ordered GeSe₀.₂₅S₀.₇₅ (#2), Ta substituting for Ge (TaGe), ordered compound, not a random alloy, Wyckoff site 2i, 3 × S at d_avg = 2.44 Å; r2SCAN+rVV10 (remark: the spin is unsure); unpaired-spin count for q = +3: 0.0; unpaired-spin count for q = +2: 1; unpaired-spin count for q = +1: 2; unpaired-spin count for q = -2: 1; Ta site-projected magnetic moment inside the PAW augmentation sphere, defect charge +2: 0.61 Bohr magnetons; Ta site-projected magnetic moment inside the PAW augmentation sphere, defect charge +1: 1.05 Bohr magnetons
ZrSiO4 (I41/amd), interstitial Ru; r²SCAN (remark: the spin is unsure; a lower state may be missing); unpaired-spin count for q = -2: 0.0; Ru site-projected magnetic moment inside the PAW augmentation sphere, defect charge +5: 1.83 Bohr magnetons; Ru site-projected magnetic moment inside the PAW augmentation sphere, defect charge +4: 1.46 Bohr magnetons; Ru site-projected magnetic moment inside the PAW augmentation sphere, defect charge +3: 0.80 Bohr magnetons; Ru site-projected magnetic moment inside the PAW augmentation sphere, defect charge +1: 0.82 Bohr magnetons
zinc-blende ZnS (F-43m), Rh on Zn's site; r²SCAN (remark: the spin is unsure); unpaired-spin count for q = +2: 1; unpaired-spin count for q = +1: 2; unpaired-spin count for q = 0: 3; unpaired-spin count for q = -1: 2; Rh site-projected magnetic moment inside the PAW augmentation sphere, defect charge +2: 0.60 Bohr magnetons; Rh site-projected magnetic moment inside the PAW augmentation sphere, defect charge +1: 1.26 Bohr magnetons
cubic SrTiO₃, Mn in an interstitial position (Mnᵢ); r²SCAN (remark: a lower state may be missing); unpaired-spin count for q = +4: 3; unpaired-spin count for q = +3: 4; unpaired-spin count for q = +2: 3; Mn site-projected magnetic moment inside the PAW augmentation sphere, defect charge +4: 2.72 Bohr magnetons; Mn site-projected magnetic moment inside the PAW augmentation sphere, defect charge +3: 3.46 Bohr magnetons; Mn site-projected magnetic moment inside the PAW augmentation sphere, defect charge +2: 2.70 Bohr magnetons
ordered GeSe₀.₇₅S₀.₂₅ (#2), Sb substituting for S (SbS), ordered alloy; r2SCAN+rVV10; unpaired-spin count for q = 0: 1; unpaired-spin count for q = -1: 0.0; Sb site-projected magnetic moment inside the PAW augmentation sphere, defect charge 0: 0.14 Bohr magnetons
α-quartz GeO2 (P3121), Li on Ge's site; r²SCAN; unpaired-spin count for q = -3: 0.0; Li site-projected magnetic moment inside the PAW augmentation sphere, defect charge +2: 0.00 Bohr magnetons; Li site-projected magnetic moment inside the PAW augmentation sphere, defect charge 0: 0.00 Bohr magnetons; Li site-projected magnetic moment inside the PAW augmentation sphere, defect charge -2: -0.01 Bohr magnetons
MgAl2O4 spinel (Fd-3m), vanadium (V, which isn't a vacancy) on Mg's site; r²SCAN; unpaired-spin count for q = +3: 0.0; unpaired-spin count for q = +2: 1; unpaired-spin count for q = +1: 2; unpaired-spin count for q = 0: 3; unpaired-spin count for q = -1: 4; V site-projected magnetic moment inside the PAW augmentation sphere, defect charge +2: 0.96 Bohr magnetons
ordered Hf₀.₅Zr₀.₅O₂ (#2), K substituting for Hf (KHf), ordered alloy; r²SCAN; unpaired-spin count for q = +1: 0.0; unpaired-spin count for q = -1: 0.0; unpaired-spin count for q = -2: 1; unpaired-spin count for q = -3: 0.0
rhombohedral LaAlO3 (R-3c), Au on La's site; r²SCAN (remark: the spin is unsure); unpaired-spin count for q = -2: 0.0; unpaired-spin count for q = -3: 1; unpaired-spin count for q = -4: 0.0; Au site-projected magnetic moment inside the PAW augmentation sphere, defect charge -3: 0.41 Bohr magnetons
rhombohedral Bi2Se3 (R-3m), interstitial Cr; r2SCAN+rVV10 (remark: a lower state may be missing); unpaired-spin count for q = +3: 3; unpaired-spin count for q = +2: 4; unpaired-spin count for q = +1: 5; Cr site-projected magnetic moment inside the PAW augmentation sphere, defect charge +3: 2.89 Bohr magnetons; Cr site-projected magnetic moment inside the PAW augmentation sphere, defect charge +2: 3.31 Bohr magnetons; Cr site-projected magnetic moment inside the PAW augmentation sphere, defect charge +1: 3.59 Bohr magnetons